Task: estimate the GGA-PBEsol result for layered LiRhO2.
Answer: bulk modulus K 132 GPa

Q: What does GGA-PBEsol give for rhombohedral Cd2TiSnO6 (#146)?
A: The bulk modulus K is 153 GPa.